Computed values

PBE predicts that AlBN2 (space group Cm) (remark: doubtful: it includes the strain energy of another functional's geometry) has an energy of mixing from BN and AlN in the P63mc structure of 338.7 meV/atom.